Simulation summary

| formula | space group | case | functional | remark | result |
|---|---|---|---|---|---|
| BiKSTe | No. 160 | - | GGA-PBEsol | - | c33 49.58 GPa; c44 20.27 GPa; Voigt-Reuss-Hill Poisson ratio ν_VRH 0.263; longitudinal wave velocity of the polycrystalline aggregate 3.264 km/s; polycrystalline shear wave velocity 1.852 km/s; Debye temperature (elastic) 195.2 K |
| Au7Ag5 | C2/m | - | GGA-PBEsol | without LO-TO splitting | highest optical phonon frequency at Γ 169 cm^-1 |
| WPd5Cu4 | P4/mmm | - | EAM (force field) | doubtful: it relaxed to a cell whose proportions differ from the given one's by over 8%; without LO-TO splitting | highest optical phonon frequency at Γ 235 cm^-1 |
| GaHKP | No. 156 | - | HSE | - | a 3.926 Å; c 6.052 Å |
| Sb2Te3 | - | sheet | TASK | - | valence band maximum below the vacuum level 5.0 eV |
| AuMgPdPt | No. 47 | neutral Pd_Pt defect, 32-atom cell | GGA-PBEsol | - | electronic density of states near the Fermi level (within about 0.4 eV) 0.612 states/eV per atom |
| Pt5S4Se5Te | P3m1 | neutral S-on-Pt antisite (site 4 of 5), 45-atom cell, from the pure elements | PET-OMAD-S (machine-learned potential) | doubtful: it includes the strain energy of another functional's geometry | formation enthalpy 1.9 eV |
| Ge3Y2Zn6 | No. 157 | neutral V_Ge defect, 33-atom cell | HSE | - | electronic density of states near the Fermi level (within about 0.4 eV) 0.207 states/eV per atom |
| chalcopyrite AlCuTe2 | - | P_Cu defect, 1 in 8 | r²SCAN | - | energy of substitution 2.7 eV |
| CuGa2Sc2 | No. 12 | (010) slab, 8.2 Å film | HSE | - | work function 3.9 eV |
| AuCu4La | No. 216 | Cd_Au defect, 1 in 4 | HSE | - | electronic density of states near the Fermi level (within about 0.4 eV) 0.347 states/eV per atom |
| BaO6PbSn2 | No. 25 | neutral Ba_i defect, 40-atom cell | r²SCAN | - | max. displacement of host atoms 0.972 Å |
| Ge2LaRu2Sr | No. 99 | neutral V_Ru defect, 24-atom cell | r²SCAN | - | average outward relaxation of the first-neighbor shell around the defect -0.078 Å; max. displacement of host atoms 0.146 Å |
| HfNZr | No. 156 | - | PET-OMat-S (machine-learned potential) | - | formation energy -1.3 eV/atom |
| ScAu2Zn | Fm-3m | (110) surface, 9.2 Å film | HSE | - | calculated bandgap energy 0.0 eV |
| Fe11Si5 | No. 221 | Mo_Fe defect (next to 3 Fe and 5 Si), 1 in 22 | r²SCAN | doubtful | electronic density of states near the Fermi level (within about 0.4 eV) 0.666 states/eV per atom; spin polarisation near the Fermi level -29.41 %; net spin magnetization integrated over the cell 36.84 μB; highest spin moment of any atom 2.822 μB |